When MgLa2SiO6 (R-3) is calculated with MACE-MPA-0 (machine-learned potential), the ΔEf is -3.3 eV atom⁻¹.

When NaBaSrO6I (R3) is calculated with r2SCAN, the ΔEf is -1.8 eV atom⁻¹.

When Pd9Mg2Cd (P-3m1) is calculated with PBEsol, the ΔEf is -0.4 eV atom⁻¹.

We ran HSE06 on Ti3V (Cmcm) and found that its ΔEf is 0.1 eV atom⁻¹.

Experiment gives Ni3Si (Pm-3m) a formation enthalpy of -35.5 kcal/mol (β', cubic). When β1-trinickel silicide is calculated with HSE06, the ΔEf is -0.4 eV atom⁻¹.

When Y2TiNbGe2 (P-4m2) is calculated with BEEF-vdW (remark: doubtful: it includes the strain energy of another functional's geometry), the ΔEf is -0.7 eV atom⁻¹.

We ran RPA@r²SCAN on MoVIr2 (P4/mmm) and found that its ΔEf is -0.4 eV atom⁻¹.

We ran HSE06 on Ca4N2BrI (R-3m) and found that its ΔEf is -1.4 eV atom⁻¹.

We ran PET-OMat-S (machine-learned potential) on NaBaCaAgBr6 (R3) and found that its ΔEf is -1.8 eV atom⁻¹.

We ran PBEsol on SrSnF6 (P312) and found that its ΔEf is -3.1 eV atom⁻¹.

When LuAl2Ga2N5 (R3m) is calculated with PBEsol, the ΔEf is -1.0 eV atom⁻¹.

We ran PBEsol on Sr2SeTe (R-3m) and found that its ΔEf is -1.9 eV atom⁻¹.

When Lu2GaTe (R-3m) is calculated with HSE06 (remark: doubtful: it includes the strain energy of another functional's geometry), the ΔEf is -1.0 eV atom⁻¹.

When BeAg2SnS4 (I-42m) is calculated with WC (remark: doubtful: it includes the strain energy of another functional's geometry), the ΔEf is -0.4 eV atom⁻¹.

We ran HSE06 on MoHf2C3 (P3m1) and found that its ΔEf is 0.0 eV atom⁻¹.

We ran PBEsol on ScAu2Si2 (I4/mmm) and found that its ΔEf is -0.5 eV atom⁻¹.